| Crystal | Symmetry | System | Method | Remark | Result |
|---|---|---|---|---|---|
| Rh-Pt-Pd compound RhPt₅Pd₄ | P4/mmm | (101)-oriented surface, 10.9 Å slab | HSE06 | - | electron work function 5.0 eV |
| ordered LiHf₀.₂₅Ti₀.₇₅RhPb | P-43m | - | EV93 | - | median energy of optical excitations 2.495 eV |
| ordered Zn₀.₇₅Cd₀.₂₅Se₂ | R-3 | - | GGA-PBEsol | - | mh* (harmonic average over directions) 0.351 m_e; GH 26.93 GPa; Hill Young's modulus EH 71.16 GPa; Γ-point frequency of the computational cell's topmost phonon branch 262.0 cm^-1; ΔE_mix vs. Pa-3 CdSe₂ and Pa-3 ZnSe₂ 3.800 meV per atom; Poisson's ratio νH in the Hill approximation 0.321 |
| Ta₂NiSi₂ (tantalum nickel silicide) | C2/m | - | GGA-PBEsol | - | density of states within about 0.4 eV of the Fermi energy 0.291 states/eV per atom; GH 139.1 GPa; Hill Young's modulus EH 347.4 GPa; Poisson's ratio νH in the Hill approximation 0.249; longitudinal wave velocity of the polycrystalline aggregate 6.031 km/s; polycrystalline transverse sound velocity 3.485 km/s |
| V-Cr-Pd compound VCr₅Pd₂ | P-4m2 | - | rev-vdW-DF2 | doubtful: this method may have relaxed the cell to another structure than the given one | density of states within about 0.4 eV of the Fermi energy 1.270 states/eV per atom; ΔE_mix vs. Pm-3n V₃Pd and Pm-3n Cr₃Pd -4.065 meV per atom |
| ordered Cu₂ZrTe₀.₅S₂.₅ | Cm | - | r²SCAN | - | density ρ 4.994 g cm⁻³; average nearest-neighbor distance ⟨dNN⟩ 2.321 Å; lattice constant a 18.99 Å; lattice parameter b 3.824 Å; lattice constant c 6.705 Å; β (conventional cell) 98.35 deg |
| LaRhSiN | P4/nmm | - | GGA-PBEsol | - | density of states within about 0.2 eV of the Fermi energy 0.383 states/eV per atom; GH 75.98 GPa; Hill Young's modulus EH 196.9 GPa; elastic modulus C11 222.5 GPa; elastic modulus C12 117.1 GPa; elastic modulus C13 116.7 GPa |
| Hf-Zr-Cu compound Hf₄ZrCu | P4/mmm | (110)-oriented surface, 8.8 Å slab | MACE-MPA-0 (machine-learned potential) | - | surface energy per unit area 1.6 J m⁻² |